A neutral Ti-on-Ag antisite (4-fold site) in Ti₃Ag₃S₈ [R-3m] (28-atom cell, chemical potentials of the pure elements) was studied in r²SCAN+D3(BJ)-ATM, where its formation energy equals -2.72 eV.
A neutral Ge vacancy (site 3 of 4) in Sn₃Ge₄C [P3m1] (32-site supercell) was studied in r2SCAN, where its largest shift of a host atom equals 0.471 Å.
Within r2SCAN, an Al atom occupying a Sn lattice site (site 1 of 2) in La₁₂InSn₃ [P4/mmm] (substituted fraction x = 1/6) is found to have a lattice constant a of 5.048 Å, a lattice constant c of 20.18 Å, a mean distance from the doped site to its 12 nearest neighbours of 3.541 Å and a change in volume per atom of -0.363 %.
Within r²SCAN+D3(BJ)-ATM, HfTiNbPd [P4mm] is found to have a theoretical band gap of 0.00 eV.
Within PBEsol, a P atom occupying a S lattice site (site 7 of 8) in ordered Mg₀.₂₅Zn₀.₇₅S [P3m1] (substituted fraction x = 1/24) is found to have a net spin moment of the cell of 0.999 μB and a largest spin moment on one atom of 0.426 μB.
Within MGGAC, a neutral C vacancy (next to 6 Nb) in Nb₅WC₂N₄ [P3m1] (48-site supercell) is found to have a density of states within about 0.4 eV of the Fermi level of 0.235 states/eV per atom.
A (11-20) film of KCuTe (about 11 Å thick (on the ordered crystal's own axes)) was studied in HSE06, where its electron affinity equals 2.27 eV.
A (10-11) film of Zn4Al (about 10 Å thick ({733} on the underlying cubic axes), with Ag for the outermost Zn) was studied in HSE06, where its theoretical band gap equals 0.00 eV.